Within RPA@r2SCAN, ZrVMo2N4 (space group P3m1) is found to have an E_form of -0.78 eV/atom.
AuLa2LiO2Te2 (space group P-4m2) was studied in DFT (PBEsol) (remark: doubtful), where its static dielectric constant κ equals 20.9.
Within rev-vdW-DF2, Sc2S3 (space group R-3m) is found to have an onset energy of strong light absorption (abs. coeff. 10/μm) of 2.268 eV, an optical reflectance for 589 nm light of 33.52 %, a n at 589 nm of 3.746, an extinction coefficient k at 589 nm of 0.124, a n at 193 nm of 1.578 and an extinction coefficient k at 193 nm of 1.507.
GaPtV (space group Cmcm) (under uniaxial strain of -4.5% in the [010] direction) was studied in r2SCAN meta-GGA, where its DOS within ~0.4 eV of EF equals 0.639 states/eV per atom and its maximum local spin moment equals 1.760 μ_B.
Bi2Pb4O (space group I4/mmm) was studied in MACE-MPA-0 (machine-learned potential), where its E_form equals -0.26 eV/atom.
Within DFT (PBEsol), PtNiCs4Se4 (space group Cm) is found to have a directionally averaged hole effective mass (harmonic mean) of 1.917 m₀.
Within PBEsol+DMFT, V2MoTe6 (space group C2/m) is found to have a largest long-lived d-shell local moment in the paramagnetic state of 0.287 μ_B, a largest instantaneous d-shell magnetic moment of 1.932 μ_B and a mass enhancement m*/m of 1.236.
Within v2-sregTM, Cr3CP (space group Cmcm) (alternating spin-up and spin-down (100) planes) is found to have a DOS within ~0.4 eV of EF of 0.883 states/eV per atom and a maximum local spin moment of 1.161 μ_B.
Zn2Ta2C (space group R-3m) was studied in DFT (PBEsol), where its E_form equals -0.25 eV/atom.
SnHfSc (space group P4/nmm) was studied in PET-MAD-S 1.6 (machine-learned potential), where its average volume per atom equals 23.5 Å³ per atom.
Within HSE06 hybrid DFT, LaInTeSe (space group Pm) (on the lattice of LaAlTeSe) (remark: doubtful: a control may not isolate what it is meant to, or may not be quite as described) is found to have a calculated Eg (direct) of 0.840 eV.
Within HSE06 hybrid DFT, MoW5Ir4Ni2 (space group Cm) (-1.2% biaxial strain in the (001) plane) is found to have a calculated band-gap energy of 0.00 eV.